First-principles data

1. Si2N2O (Cmc21), vanadium (V, which isn't a vacancy) on Si's site, in its lowest form at each charge: r2SCAN meta-GGA (remark: not checked against measurements) V_rel (q = 0) 6.7 Å3
2. non-crystalline In–Ga–Zn oxide with [In]:[Ga]:[Zn] = 5:1:6, Zn atom (bonded to 4 O; 3.23 Å from the defect) at interstitial H (charge -1; as H on metal; nearest metals Zn at 1.6 Å, In at 2.0 Å, Zn at 2.4 Å, Zn at 2.6 Å and Zn at 3.2 Å): LAK on r2SCAN geometries (remark: such values missed their lab check; a learned potential made the glass; usually not the lowest form at this charge; includes a lasting rearrangement of the glass) C_Q (e²qQ/h) of ⁶⁷Zn 22.7 MHz
3. bare Ir(111) surface, band of the C-O stretch of CO bonded to three Ir (one mode per cell) at the reacting site after the step CoCp(CO)2 → Co(C5H5)(CO)* + CO*, 1.0 nm² cell: rev-vdW-DF2 (remark: the product may have lower forms) average length of the bonds undergoing the stretching vibration 1.202 Å
4. Si (#227), Tl_Si at the perfect screw dislocation, Burgers vector 1/2⟨110⟩, line along ⟨110⟩, core structure: glide set, reconstructed with a double period, one defect per 15.4 Å of line: r2SCAN meta-GGA (remark: not checked against measurements) 0/-1 charge-state transition energy at the dislocation core, referenced to the bulk valence band edge 0.36 eV, bulk defect level (0/-1) above Ev 0.11 eV